Computed values

According to DFT-PBE, indium gallium aluminum oxide (InGaAl2O6) (R3, #146) has a bulk elastic modulus of 191 GPa.
According to SevenNet-0 (machine-learned potential), scandium titanium nitride (Sc3TiN4) (Pm-3m, #221) has a bulk elastic modulus of 207 GPa.
At the DFT-r2SCAN level, the Ni-Sc compound NiSc (Pm-3m, #221) (biaxial ε∥ = +1.5%, (001) plane) (remark: doubtful: the k-mesh, or the interpolation on it, may be too coarse) shows an electronic DOS in a window of about ±0.2 eV centered on the Fermi energy of 0.634 states/eV per atom.
According to rev-vdW-DF2, Ge2InGaTe5 (P3m1, #156) (biaxial ε∥ = +2%, (0001) plane) has a length of lattice vector a of 4.285 Å, a unit-cell parameter c of 16.21 Å, a theoretical density of 6.234 g/cm^3, a mean NN distance of 2.911 Å, a shortest center-to-vertex distance in the Ge coordination polyhedron of 2.928 Å and a maximum first-shell Ge–neighbour separation r_max of 3.043 Å.